Formula & Symmetry & System & Method & Remark & Result \\
\hline
wurtzite GaN doped with 33.3% Y on the cation sites & - & stress-free, Ga$_{32}$Y$_{16}$N$_{48}$ SQS supercell, one configuration & HSE06 & not checked against measurements & static permittivity perpendicular to c (at fixed strain) 11.11; static permittivity along c (at fixed strain) 14.65 \\
SnRhHf & P-62m, no. 189 & cell and coordinates from the r²SCAN meta-GGA & r2SCAN + SOC & - & mean Fermi velocity 4.87 ×10⁵ m/s \\
reaction Ru(EtCp)(dmpd)* + O* → Ru(cyclo[C(CH2CH2)CHCHCHCH])(dmpd)* + OH* on Ru(10-11) & - & dmpd: 2,4-dimethylpentadienyl & harmonic transition-state theory on rev-vdW-DF2 & this method missed its lab check on barriers & log10 of the forward rate constant in s⁻¹ (200 °C, per site at unit coverages) -2.4; log10 of the forward rate constant in s⁻¹ (300 °C, per site at unit coverages) 0.2; log10 of the forward rate constant in s⁻¹ (400 °C, per site at unit coverages) 2.0; log10 of the backward rate constant in s⁻¹ (300 °C, per site at unit coverages) -24.6 \\
pristine m-WO$_3$(001) & - & ordered monolayer of the amine C8H19N (R-NH2 → RNH2*, R = octyl) & BEEF-vdW on rev-vdW-DF2 geometries & this kind of calculation missed its lab check & packing density with the lowest energy per molecule (out of 1.84 and 3.69) 1.84 molecules/nm² \\
4H-SiC & - & vacancy–vacancy defect pair (V$_{\mathrm{C}}$–V$_{\mathrm{C}}$), 4H polytype, charge -2, on the C site with 4 Si at 1.89 Å, atom: Si with 2 C at 2.15 to 2.25 Å and 3 Si at 2.33 to 2.42 Å, 1.0 Å from the defect & r2SCAN & the vacancy's electrons may be shared out unevenly & Bader charge of Si (ground state) 1.09 e; change in the Bader charge of Si (from the perfect crystal) -1.64 e \\
Ge_Cu defect 1.8 Å below the Cu(100) surface & - & - & rev-vdW-DF2 & this method missed its lab check on pure metals & substitution energy (Ge taken from solid Ge, Cu returned to solid Cu) 0.14 eV; segregation energy (from the like site 5.4 Å deep, negative if this site is favored) 0.15 eV \\
the reaction AlH2(N(CH3)3)* → AlH2* + N(CH3)3* on Al-terminated Al3Ti(110) & - & - & rev-vdW-DF2 & - & Al-N distance in the transition state (breaking bond) 3.05 Å; magnitude of the transition state's imaginary frequency (rigid slab) 44 cm-1; net Bader charge on the adsorbate in the transition state -0.56 e; zero-point correction to the forward barrier -0.04 eV \\
Rh(CH$_3$NC(CH$_3$)NCH$_2$)(CO)$_2$* on Rh(111) & - & - & rev-vdW-DF2 & a bond is so stretched that an adsorbate may be little more than its pieces; a ligand is bound by another atom than usual & shortest bond from adsorbate Rh to surface Rh 2.57 Å; shortest bond from adsorbate N to surface Rh 2.10 Å; shortest bond from adsorbate C to surface Rh 1.98 Å; longest Rh-C bond length within the adsorbate 2.09 Å; longest C-N bond length within the adsorbate 1.47 Å; C-C bond length within the adsorbate 1.50 Å \\
non-crystalline Si$_3$N$_4$ with 4.3 surface NH$_2$ and 4.3 surface NH per square nanometer & - & (1-ethyl-1,4-cyclohexadiene)(ethylbenzene)ruthenium adsorbed, simulation cell cross-section 1.16 nm² & rev-vdW-DF2//r2SCAN+rVV10 & not checked against measurements; crowded by its periodic images; one patch of a glass that a learned potential made; the slab has a lower form & molecular adsorption energy (negative if bound) -0.88 eV \\
gaseous Te(SiMe3)2 & - & name: bis(trimethylsilyl)tellurium & PBE0-D3(BJ)//ωB97X-D3(BJ) & not checked against measurements; the ion is at best metastable & adiabatic electron affinity -0.31 eV; anion vertical detachment energy 1.40 eV \\
baddeleyite-type HfO$_2$ & - & interstitial carbon atom (C$_{\mathrm{i}}$), charge -1, spin 1/2, about C1 symmetry, nucleus: O with 4 Hf at 2.12 to 2.32 Å, 2.64 Å from the atom with the most spin & DD-PBE0 on HSE06 geometries & this charge is never the stable one & isotropic ¹⁷O hyperfine coupling a -4.89 MHz; axial ¹⁷O hyperfine coupling b (A∥ = a + 2b) -2.74 MHz; net spin on the atom (in its Voronoi cell) 0.019 electrons \\
amorphous In-Ga-Zn-O (In:Ga:Zn = 2:2:1) & - & In atom (bonded to 5 O; 2.66 Å from the defect) at interstitial H (charge -1; as a hydroxyl; nearest metals Zn at 2.5 Å, Ga at 2.5 Å, In at 2.7 Å, Ga at 2.8 Å and Ga at 2.8 Å) & r2SCAN & such values missed their lab check, which had only other elements; a learned potential made the glass; metals trap two of the electrons, and in HSE06 such forms are almost never as stable as charge +1 & quadrupole coupling C_Q of ¹¹⁵In 264 MHz; field-gradient asymmetry η 0.66 \\
clean W(110) & - & Mo(C6H6)2 adsorbed on a full inhibitor layer of acetic acid (bound by AcOH → C2H3O2* + ½ H2; 7.4 per nm²), less one molecule per cell,, simulation cell cross-section 1.48 nm² & r2SCAN+rVV10 & - & shortest distance from the molecule's C to an inhibitor's H 2.90 Å; height of the precursor's Mo above the undisturbed layer's top heavy atom 4.8 Å; net Bader charge of the adsorbed molecule 0.01 e \\
Te substituting for S in free-standing monolayer GaS & - & - & HSE06 & such sites, shapes and spins missed their lab check & net spin moment (charge +1) 1 μB; distance from the Te atom to its nearest neighbour, Ga (charge +1) 2.61 Å; Bader charge of the Te atom (charge +1) -0.45 e; net spin moment (charge 0) 0.0 μB; distance from the Te atom to its nearest neighbour, Ga (charge 0) 2.62 Å; Bader charge of the Te atom (charge 0) -0.48 e \\
gas-phase dissociation Hmmp⁺ → CH3OCH2C(CH3)2⁺ + OH & - & parent molecule: 1-methoxy-2-methyl-2-propanol & ωB97M-V//ωB97X-D3(BJ) & not checked against measurements & dissociation energy at 0 K 1.92 eV \\
reaction Mo(CH3NCH2)(N(CH3)2)3* → Mo(N(CH3)2)3* + CH3NCH2* on Mo(111) & - & - & RPBE//rev-vdW-DF2 & the top lies below the separated reactants or products & activation barrier from the adsorbed reactant -0.04 eV \\
amorphous InGaZnO$_4$ generated with a cooling rate of 270 K/ps & - & O atom (bonded to 1 In and 2 Ga; to 1 In, 1 Ga and 1 Zn without the defect; 2.31 Å from the defect) at an O vacancy holding one H (charge -1; as H on metal; the missing O was bonded to 2 In and 2 Ga; nearest metals Ga at 2.1 Å, In at 2.4 Å, Ga at 2.4 Å, In at 2.8 Å and In at 3.2 Å) & r2SCAN & not checked against measurements; a learned potential made the glass; it may ionize in a larger cell; metals trap two of the electrons, and in HSE06 such forms are almost never as stable as charge +1; includes a lasting rearrangement of the glass; without the cell's charged background, about 0.2 eV higher per unit of positive charge; with the core hole its sign may differ & initial-state O 1s binding-energy shift (relative to its element's mean in the defect-free film) -0.11 eV; initial-state O 1s binding-energy shift (relative to the same atom without the defect) 0.23 eV \\
AlN & P6$_3$mc, no. 186 & wurtzite, (10-10)[-12-10] shear, all other stress components relaxed & HSE06 on r2SCAN geometries & the same calculation in r2SCAN missed its lab check & ideal shear strength (estimated at r2SCAN's peak strain) 19.3 GPa \\
water-solvated [MoO$_2$(C$_6$H$_7$O$_7$)(OH)] complex & - & distorted octahedral, singlet, ligand bound by 1 alcohol O and 2 carboxyl O, protonated at carboxyl O ×3; ligand, in any protonation state: citrate & B3LYP-D4/C-PCM with no outer waters & - & bond length from Mo to the ligand's alcohol O 1.944 Å; bond length from Mo to the ligand's carboxyl O 2.406 Å; bond length from Mo to oxo 1.707 Å; bond length from Mo to hydroxide 1.910 Å \\
GaAs & F-43m, no. 216 & under uniaxial compression along [111], all other stress components relaxed & r2SCAN & past the first instability in r2SCAN & transverse strain (along [1-10], at 20% compressive strain) 6.0 %; transverse strain (along [1-10], at 22% compressive strain) 7.0 %; transverse strain (along [1-10], at 24% compressive strain) 8.3 % \\
Sn at the coincidence interface of Mo(001) with TiN(001) & - & substituting for Mo 1.8 Å from the interface plane, one solute atom per 0.79 nm², matched at 8:9 surface cells, rotated by 45°, TiN strained by -0.7% and -0.7% & r2SCAN & not checked against measurements; an idealized interface, with no sites tried inside the TiN & segregation energy from a substitutional site in bulk Mo (negative if bound) -1.32 eV \\
α-cristobalite SiO2(101) with 4.9 single silanols per nm² & - & band of the Si-O stretch of OH bonded to Si (mixed with the bend of OH bonded to Si; motion of the slab's own bonds; 3 modes per cell) at the reacting site before the step O-H* + Mo(NtBu)2(NMe2)2 → O-Mo(NtBu)2(NMe2)* + HNMe2, 1.6 nm² cell & rev-vdW-DF2 & - & mean length of the stretching bonds 1.645 Å \\
adsorbed WCl$_5$ on the NH-terminated TiN(111) surface, with NH groups occupying all of the next N positions & - & molecularly adsorbed at 1.08 per nm² & rev-vdW-DF2 & not checked against measurements; an idealized termination & adsorption energy (negative if bound) -1.41 eV \\
wurtzite GaN & P6$_3$mc, no. 186 & antimony substitutional on nitrogen (Sb$_{\mathrm{N}}$), charge 0, atom: Ga with 3 N at 1.94 Å and 1 Sb at 2.37 Å, 2.4 Å from the defect & r2SCAN ΔSCF & such values missed their lab check, which had only other elements & core-level Ga 2p binding-energy shift (relative to the perfect crystal) -0.15 eV; initial-state part of the Ga 2p shift (relative to the perfect crystal) 0.17 eV; final-state (screening) part of the Ga 2p shift (relative to the perfect crystal) -0.32 eV \\
CH$_3$C(O)OOH + GeF$_2$(SiH$_3$)$_2$ → CH$_3$COOH + GeF$_2$(SiH$_3$)(OSiH$_3$) (in water) & - & 1 M in pure H2O, no dissociation, no explicit solvent waters & PBE0-D3(BJ)/SMD//B3LYP-D4 & checked against only a few measurements & Gibbs energy of reaction at 25 °C -428.8 kJ/mol \\
Zn/Si co-substituted wurtzite GaN with cation-site fractions of 16.7% Zn and 16.7% Si & - & (0001)-oriented film at 0% biaxial strain, single Ga$_{32}$Zn$_8$Si$_8$N$_{48}$ special quasirandom structure & PBEsol & the same calculation in r2SCAN+rVV10 missed its lab check & optical permittivity perpendicular to c 5.79; optical permittivity along c 6.00 \\
2H-WSe$_2$ & - & gallium substitutional on tungsten (Ga$_{\mathrm{W}}$) & r2SCAN+rVV10 with HSE06 band edges & this method missed its lab check & highest stable charge 0.00 e \\
gas-phase reaction RuCp2 + Si(OH)(NH2)3 → Ru(OSi(NH2)3)Cp + CpH & - & second reactant: a molecular model of a silanol on nitride; surface modeled: silicon nitride & transition-state theory with Eckart tunneling on ωB97M-V//ωB97X-D3(BJ) & not checked against measurements; another of the model's groups binds in the highest saddle, which may lie too low; part of the path wasn't followed, so the barrier may be higher & log10 of the reaction probability per collision (100 °C, high-pressure limit) -30.1; log10 of the reaction probability per collision (200 °C, high-pressure limit) -25.0; log10 of the reaction probability per collision (300 °C, high-pressure limit) -21.7; log10 of the reaction probability per collision (400 °C, high-pressure limit) -19.3 \\
amorphous In-Ga-Zn-O (In:Ga:Zn = 1:1:2) & - & Ga atom (bonded to 4 O at 1.81 to 1.90 Å), defect-free, melt-quenched sample 2 & HSE06 on r2SCAN geometries & such values missed their lab check; a learned potential made the glass & quadrupole coupling C_Q of ⁷¹Ga -24.1 MHz \\
gaseous WH6 & - & - & PBE0-D3(BJ) & - & shortest W-H distance (centre to ligand) 1.651 Å; longest W-H distance (centre to ligand) 1.699 Å; intrinsic atomic orbital charge on the central W 0.66 e; Bader charge on the central W 1.69 e \\
dimer-reconstructed Si(100)-(2×1) surface with each dimer atom capped by one H & - & etch step (*Si)2(*SiH)SiH + Cl2(g) → (*Si)(*SiH)SiHCl + *SiCl (Cl2 breaking the Si-Si back bond), 1.18 nm^2 surface supercell & HSE06-D3(BJ)//r2SCAN+rVV10 & not checked against measurements & adsorption energy before reaction (negative if bound) -0.29 eV \\
CsCl-type RuSi & - & cell and coordinates from the r²SCAN meta-GGA & r2SCAN & - & mean Fermi velocity 11.9 ×10⁵ m/s \\